Calculated properties

| crystal | case | method | remark | shortest bond length Ti-O [Å] | longest bond length Ti-O [Å] | bond length Ti-N (to the adsorbate) [Å] |
|---|---|---|---|---|---|---|
| hydroxylated anatase TiO2(001) at a terminal OH coverage of 4.7 nm⁻² | surface Ti atom (bonded to 5 O, and to N of the adsorbate; 1.5 Å below the adsorbate-free surface's top heavy atom) beside intact adsorbed trimethyl(pyrrolidino)silane, 0.78 nm⁻² coverage | r2SCAN+rVV10 | the real surface's full reconstruction is left out; at best metastable, as a reacted form is lower | 1.82 | 2.04 | 2.42 |